DFT results

crystal; space group; case; functional; remark; result; experimental value
InSbSi2Te6; R3; temperature: 300; Boltzmann equation in r2SCAN+rVV10; -; "isotropic average of the lattice thermal conductivity tensor at room temperature (Boltzmann transport, r2SCAN meta-GGA) 1.74 W/m·K; lattice contribution to the thermal conductivity along the least conducting axis at room temperature, calculated by solving the BTE with the r²SCAN functional 0.70 W/m·K; κL anisotropy (max/min) at room temperature from the r²SCAN phonon BTE 3.26; average relative linewidth ⟨Γ/ω⟩ at room temperature from the r2SCAN phonon Boltzmann equation 2.03 %; fraction of the phonon thermal conductivity carried by interband tunneling at room temperature (r2SCAN BTE) 5.73 %"; -
lutetium oxyfluoride; F-43m; temperature: 300, grain: 20; Boltzmann equation in r2SCAN; -; "isotropic average of the lattice thermal conductivity tensor at room temperature (Boltzmann transport, r2SCAN meta-GGA) 11.54 W/m·K; lattice contribution to the thermal conductivity along the least conducting axis at room temperature, calculated by solving the BTE with the r²SCAN functional 11.54 W/m·K; κL anisotropy (max/min) at room temperature from the r²SCAN phonon BTE 1.00; average relative linewidth ⟨Γ/ω⟩ at room temperature from the r2SCAN phonon Boltzmann equation 2.70 %; fraction of the phonon thermal conductivity carried by interband tunneling at room temperature (r2SCAN BTE) 4.00 %; r²SCAN κl,avg at room temperature and grain size d = 20 nm 5.9 W/m·K"; -
Ag5Mn4Ga5CrTe15; Cm; temperature: 300; Boltzmann equation in r2SCAN; without scattering by electrons or spins; "isotropic average of the lattice thermal conductivity tensor at room temperature (Boltzmann transport, r2SCAN meta-GGA) 1.26 W/m·K; lattice contribution to the thermal conductivity along the least conducting axis at room temperature, calculated by solving the BTE with the r²SCAN functional 1.22 W/m·K; κL anisotropy (max/min) at room temperature from the r²SCAN phonon BTE 1.06"; -
Be2ScSbO6; R-3; temperature: 300; Boltzmann equation in r2SCAN; -; "isotropic average of the lattice thermal conductivity tensor at room temperature (Boltzmann transport, r2SCAN meta-GGA) 20.43 W/m·K; lattice contribution to the thermal conductivity along the least conducting axis at room temperature, calculated by solving the BTE with the r²SCAN functional 17.59 W/m·K; κL anisotropy (max/min) at room temperature from the r²SCAN phonon BTE 1.24; average relative linewidth ⟨Γ/ω⟩ at room temperature from the r2SCAN phonon Boltzmann equation 0.81 %; fraction of the phonon thermal conductivity carried by interband tunneling at room temperature (r2SCAN BTE) 1.38 %"; -
WMoSeS3; P3m1; temperature: 300; Boltzmann equation in r2SCAN+rVV10; -; "isotropic average of the lattice thermal conductivity tensor at room temperature (Boltzmann transport, r2SCAN meta-GGA) 70.92 W/m·K; lattice contribution to the thermal conductivity along the least conducting axis at room temperature, calculated by solving the BTE with the r²SCAN functional 1.05 W/m·K; maximum-to-minimum directional phonon thermal conductivity ratio at room temperature from vdW-corrected r²SCAN 100.5; mean phonon Γ/ω (r2SCAN+vdW, 300 K) 0.2 %; fraction of the phonon thermal conductivity carried by interband tunneling at room temperature (r2SCAN BTE) 0.09 %"; -
wurtzite-derived beryllium silicon nitride; -; temperature: 300, grain: 20; Boltzmann equation in r2SCAN; -; "isotropic average of the lattice thermal conductivity tensor at room temperature (Boltzmann transport, r2SCAN meta-GGA) 144.62 W/m·K; lattice contribution to the thermal conductivity along the least conducting axis at room temperature, calculated by solving the BTE with the r²SCAN functional 140.44 W/m·K; κL anisotropy (max/min) at room temperature from the r²SCAN phonon BTE 1.05; average relative linewidth ⟨Γ/ω⟩ at room temperature from the r2SCAN phonon Boltzmann equation 0.16 %; fraction of the phonon thermal conductivity carried by interband tunneling at room temperature (r2SCAN BTE) 0.18 %; r²SCAN κl,avg at room temperature and grain size d = 20 nm 21.5 W/m·K"; -
spinel MgRh2O4; Fd-3m; temperature: 300; Boltzmann equation in r2SCAN; -; "isotropic average of the lattice thermal conductivity tensor at room temperature (Boltzmann transport, r2SCAN meta-GGA) 55.74 W/m·K; lattice contribution to the thermal conductivity along the least conducting axis at room temperature, calculated by solving the BTE with the r²SCAN functional 55.74 W/m·K; κL anisotropy (max/min) at room temperature from the r²SCAN phonon BTE 1.00; average relative linewidth ⟨Γ/ω⟩ at room temperature from the r2SCAN phonon Boltzmann equation 0.46 %; fraction of the phonon thermal conductivity carried by interband tunneling at room temperature (r2SCAN BTE) 0.70 %"; -
In5Ga2N7; P3_1; temperature: 300; Boltzmann equation in r2SCAN; -; "isotropic average of the lattice thermal conductivity tensor at room temperature (Boltzmann transport, r2SCAN meta-GGA) 38.65 W/m·K; lattice contribution to the thermal conductivity along the least conducting axis at room temperature, calculated by solving the BTE with the r²SCAN functional 38.41 W/m·K; κL anisotropy (max/min) at room temperature from the r²SCAN phonon BTE 1.02; average relative linewidth ⟨Γ/ω⟩ at room temperature from the r2SCAN phonon Boltzmann equation 0.28 %; fraction of the phonon thermal conductivity carried by interband tunneling at room temperature (r2SCAN BTE) 0.61 %"; -
K4ZnGa12Sb4P6; I-43m; temperature: 300; Boltzmann equation in r2SCAN; -; "isotropic average of the lattice thermal conductivity tensor at room temperature (Boltzmann transport, r2SCAN meta-GGA) 1.90 W/m·K; lattice contribution to the thermal conductivity along the least conducting axis at room temperature, calculated by solving the BTE with the r²SCAN functional 1.90 W/m·K; κL anisotropy (max/min) at room temperature from the r²SCAN phonon BTE 1.00; average relative linewidth ⟨Γ/ω⟩ at room temperature from the r2SCAN phonon Boltzmann equation 2.10 %; fraction of the phonon thermal conductivity carried by interband tunneling at room temperature (r2SCAN BTE) 12.18 %"; -
4H-silicon carbide; -; temperature: 300, grain: 20; Boltzmann equation in r2SCAN; -; "isotropic average of the lattice thermal conductivity tensor at room temperature (Boltzmann transport, r2SCAN meta-GGA) 400.19 W/m·K; lattice contribution to the thermal conductivity along the least conducting axis at room temperature, calculated by solving the BTE with the r²SCAN functional 341.56 W/m·K; κL anisotropy (max/min) at room temperature from the r²SCAN phonon BTE 1.26; average relative linewidth ⟨Γ/ω⟩ at room temperature from the r2SCAN phonon Boltzmann equation 0.13 %; fraction of the phonon thermal conductivity carried by interband tunneling at room temperature (r2SCAN BTE) 0.08 %; r²SCAN κl,avg at room temperature and grain size d = 20 nm 31.5 W/m·K"; thermal conductivity = 4.9 W/(cm K), or 490 W/(m K) (4H, 298 K, high purity)
Zn2Mn2GeO8; C2/m; temperature: 300; Boltzmann equation in r2SCAN; without scattering by spins; "isotropic average of the lattice thermal conductivity tensor at room temperature (Boltzmann transport, r2SCAN meta-GGA) 12.67 W/m·K; lattice thermal conductivity along the least conductive direction at room temperature (r2SCAN) 10.04 W/m·K; lattice thermal conductivity anisotropy κ_max/κ_min at room temperature (r2SCAN) 1.6"; -
TlAgAl2Si2O8; R3; temperature: 300; Boltzmann equation in r2SCAN; -; "isotropic average of the lattice thermal conductivity tensor at room temperature (Boltzmann transport, r2SCAN meta-GGA) 1.10 W/m·K; lattice contribution to the thermal conductivity along the least conducting axis at room temperature, calculated by solving the BTE with the r²SCAN functional 1.10 W/m·K; κL anisotropy (max/min) at room temperature from the r²SCAN phonon BTE 1.00; mean relative phonon linewidth at room temperature (r2SCAN) 4.2 %; fraction of the phonon thermal conductivity carried by interband tunneling at room temperature (r2SCAN BTE) 46.39 %"; -